Simulation summary

Calculations on Zn substituting for Ni at the (011) twin boundary in MnP-type NiSi (1.51 solute atoms per nm²) with r²SCAN (remark: not checked against measurements) yield a minimum E_seg with respect to an equivalent bulk NiSi site (negative if bound) of -0.59 eV.